ZrSeTe (#160) by optB88-vdW -> ΔHf -1.03 eV/atom